Computed values

We ran SevenNet-0 (machine-learned potential) on hexagonal RbTlSc2Se4 in P-6m2 (in the RbTlSc2S4 lattice) and found that its second-order elastic constant C44 is 33.04 GPa, its polycrystalline Poisson's ratio ν (Hill average) is 0.348, its longitudinal wave velocity of the polycrystalline aggregate is 4.196 km/s, its vt (polycrystal) is 2.028 km/s and its Debye temperature ΘD from the average sound velocity is 234.4 K.
When hexagonal LaFe2Ga in P63/mmc is calculated with r²SCAN, the second-order elastic constant C44 is 24.80 GPa, the polycrystalline Poisson's ratio ν (Hill average) is 0.282, the longitudinal wave velocity of the polycrystalline aggregate is 4.321 km/s, the vt (polycrystal) is 2.380 km/s and the Debye temperature ΘD from the average sound velocity is 291.7 K.